Computed values

Within r2SCAN meta-GGA, CdGaAsSe in R3m (remark: without LO-TO splitting) is found to have a highest-frequency Γ mode without LO–TO splitting of 245 1/cm.